Within DFT (PBEsol), Sc2PAlO6 [R3, rhombohedral] is found to have a calculated minimum direct band gap of 2.851 eV.